DFT results

ωB97X-D3(BJ) run on reactant complex of the gas-phase ligand exchange ScCp2Cl + Al(CH3)3 → Sc(CH3)Cp2 + Al(CH3)2Cl, singlet finished: d(Al–Cl) for the bond formed by the reaction = 3.66 angstrom, Mayer bond order of the new Al–Cl bond made by the reaction = 0.00